B2GP-PLYP-D3(BJ)//ωB97X-D3(BJ) predicts that gaseous Hf(GeH3)(NMe2)3 (name: tris(dimethylamido)(germyl)hafnium) (remark: not checked against measurements; the ion is at best metastable) has a VDE of the anion of 0.45 eV.
B2GP-PLYP-D3(BJ)//ωB97X-D3(BJ) predicts that gaseous Ni(PH3) (name: (phosphine)nickel) (remark: not checked against measurements) has a vertical detachment energy of the anion (weakly bound fragments) of 1.09 eV.
CCSD(T)//ωB97X-D3(BJ) predicts that gaseous RhCp(NH3) (name: ammine(cyclopentadienyl)rhodium) (remark: not checked against measurements; spin-contaminated; the ion is at best metastable) has an anion VDE (rearranged anion structure) of 0.65 eV.
CCSD(T)//ωB97X-D3(BJ) gives gaseous Si(iBu)F3 (name: trifluoro(isobutyl)silane) (remark: not checked against measurements; the ion is at best metastable) a VDE of the anion of 1.65 eV.
B2GP-PLYP-D3(BJ)//ωB97X-D3(BJ) gives gaseous CoCp(C4H6) (name: (butadiene)(cyclopentadienyl)cobalt) (remark: not checked against measurements; a ground state's spin is unsure; spin-contaminated) an anion VDE (rearranged anion structure) of 1.42 eV.